First-principles data

[DFT-PBEsol] amorphous HfO2 with a surface OH density of 6.7 nm⁻², band of the O-H stretch of OH bonded to Hf (one mode per cell) at the reacting site before the step O-H* + SiMe3(NMe2) → O-SiMe3* + HNMe2, 1.2 nm² cell (remark: such values missed their lab check in r2SCAN+rVV10; one small patch, and a learned potential made the glass): band position (harmonic approximation) = 3747 cm⁻¹
[r2SCAN on HSE06 geometries] monoclinic ZrO2 (space group P21/c), Ni on Zr's site, charge +2, spin 1, about C1 symmetry, nucleus: Zr with 7 O at 2.03 to 2.38 Å, 2.38 Å from the atom with the most spin (remark: a lower, rearranged state exists): Voronoi spin population of the atom = -0.022 electrons
[hybrid DFT (HSE06)] HfZrO4 (space group #7), aluminum–tungsten complex (Al_Hf–W_Hf), polar orthorhombic phase, Hf and Zr in alternate (001) planes, charge 0, spin 1/2, about C1 symmetry, nucleus: Hf with 7 O at 2.03 to 2.26 Å, 3.79 Å from the atom with the most spin: Voronoi spin population of the atom = 0.003 electrons, atomic d spin population ρd (PAW sphere) = 0.002 electrons
[DFT-PBEsol] HfO2 with the monoclinic P21/c structure, Sc acceptors on 6.25% of the cation sublattice, O-site vacancies (1.56%) providing charge compensation, clamped to the polar phase's (001) plane at +2% biaxial strain, in its own lowest orientation, one quasi-random Hf30Sc2O63 cell (remark: not checked against measurements): ΔE relative to the polar Pca2_1 film = -92.1 meV per formula unit
[hybrid DFT (HSE06)] h-BN, boron–beryllium complex (B_N–Be_B), at the measured lattice, charge 0, spin 1/2, about Cs symmetry, nucleus: Be with 3 N at 1.59 to 1.92 Å, part of the defect, 2.15 Å from the atom with the most spin: isotropic ⁹Be HFCC a_iso = -6.49 MHz, axial component b of the beryllium-9 hyperfine tensor (A∥ = A_iso + 2b) = -1.63 MHz, Voronoi spin population of the atom = 0.088 electrons, local s-channel spin population (PAW-sphere projection) = 0.005 electrons, net p-electron spin within the atom's projector augmented-wave sphere = 0.029 electrons
[DFT (r2SCAN)] hexagonal La2O3, substitutional chromium impurity at the lanthanum site (Cr_La), net spin 2 μB at charge +1 and 3 μB at charge 0 (remark: from an extrapolated curve; such barriers missed their lab check, and real ones can be far lower): classical electron capture barrier at charge +1 from the configuration coordinate diagram = 0.04 eV
[rev-vdW-DF2] clean wurtzite ZnO(10-10), ordered monolayer of the carboxylic acid C9H18O2 (R-COOH → RCOO* + H*, R = octyl, H* on a surface anion), 4.47 molecules per nm², 3 per cell (remark: not checked against measurements): energy of reaction per attached molecule starting from the unfunctionalised substrate and the gas (negative if downhill) = -2.54 eV, SAM formation energy per area vs the unfunctionalized surface and gas-phase precursor (favorable when negative) = -11.4 eV/nm²
[TASK on r2SCAN+rVV10 geometries] shorted capacitor of polar (Pca21) Hf0.5Zr0.5O2 (001) on Ti-ended TiN(111) and under Ta(110), 8 cation planes thick, ordered alloy, rock-salt TiN and bcc Ta strained to fit the film, abrupt single-domain model, polarization counted from cubic fluorite (remark: not checked against measurements): difference in electron barrier height averaged over both contacts (upward minus downward polarisation) = 0.74 eV
[binary-encounter-Bethe (BEB) theory on G0W0 levels//ωB97X-D3(BJ)] gaseous HfFCl, name: chlorofluorohafnium (remark: not checked against measurements): total electron impact ionisation cross-section at 50 eV = 9.23 Å², total electron impact ionisation cross-section at 70 eV = 9.55 Å², total electron impact ionisation cross-section at 100 eV = 9.20 Å², total electron impact ionisation cross-section at 200 eV = 7.28 Å², total electron impact ionisation cross-section at 500 eV = 4.31 Å², total electron impact ionisation cross-section at 1000 eV = 2.63 Å²
[HISS] V_O + F near the interface of a-La2O3 on a-SiO2, 6.1 Å into the amorphous La2O3 from interface 1 (remark: one site in one model; a metastable level in HSE06; includes a wider rearrangement of the stack; the same calculation in HSE06 missed its lab check): thermodynamic transition level ε(+2/+1) relative to the valence band maximum of amorphous La2O3 = 1.24 eV
[collision-limit rate theory on PBE0-D3(BJ)//ωB97X-D3(BJ)] gas-phase proton-transfer reaction TiH3Cl + H2 → TiH4 + HCl (remark: the same calculation in ωB97M-V missed its lab check on rates; no saddle was found, and the real rate may be far lower): upper bound on log10(k∞/cm³ molecule⁻¹ s⁻¹) at 100 °C = -37.3, upper bound on log10(k∞/cm³ molecule⁻¹ s⁻¹) at 200 °C = -31.2, upper bound on log10(k∞/cm³ molecule⁻¹ s⁻¹) at 300 °C = -27.3, upper bound on log10(k∞/cm³ molecule⁻¹ s⁻¹) at 400 °C = -24.6
[r2SCAN+rVV10] amorphous SiO2 with an areal fluorine density of 4.1 atoms/nm², etch step (*O)3SiF + ClF3(g) → (*O)2SiF2 + *OClF2 (ClF3 breaking the Si-O back bond), at the Si that starts bonded to F at 1.56, O at 1.61, O at 1.62 and O at 1.64 Å, whose 1.64 Å bond breaks, 1.45 nm² cell (remark: one patch of a glass that a learned potential made; one site of one small amorphous model; the surface is metastable, as it has a lower form; charges from the smooth valence density): partial charge (Bader) on the reacting oxygen at the transition state = -1.37 e, partial charge (Bader) on the reacting silicon at the transition state = 3.28 e, partial charge (Bader) on the reacting chlorine at the transition state = 1.25 e, partial charge (Bader) on the reacting fluorine at the transition state = -0.74 e
[RPBE] an N dangling bond (backed by two Si) near the interface of Si3N4 on the polar faces of GaN, 2.4 Å into the amorphous Si3N4 from interface 2, the N face, (000-1), of GaN against Si3N4, total charge 0, reaction: N• + H2 → N-H + H (remark: one path at one site in one model; not checked against measurements): reaction energy at infinite separation of reactants and products = 0.72 eV
[hybrid DFT (HSE06)] alpha-quartz GeO2 (space group #152), Cr_i diffusion, path: the lowest for long-range travel along one line, charge +3 (remark: a rival form or path lies close; the supercell may bias an open shell's anisotropy; not checked against measurements): slope of migration energy vs. tensile biaxial strain in the (001) plane = -41 meV/%, minimum strain derivative of the migration barrier over orientations, uniaxial stress along [100] (tensile strain positive) = -23 meV/%, (∂Em/∂ε)_max over orientations, uniaxial stress along [100], tension positive = -9 meV/%
[DFT (r2SCAN)] O vacancy with 2 added H atoms near the monoclinic HfO2(001)/amorphous SiO2 interface, 5.9 Å into the monoclinic HfO2 from interface 1 (remark: one site in one model; its depth differs with its charge; the same calculation in HSE06 missed its lab check): trap level Et(+2/0) above EV of monoclinic HfO2 = 3.30 eV, trap level Et(0/-2) above EV of monoclinic HfO2 = 4.50 eV
[optB88-vdW//rev-vdW-DF2] HCHO* → CH2* + O* on acac-precovered Mo(110) (2.3 acac/nm²), 1.75 nm² cell, acac: acetylacetonate (remark: not checked against measurements; the layer rearranges into a lower form than its reference; the layer has a lower arrangement that the search missed): ΔE_rxn (species adsorbed separately) = -1.67 eV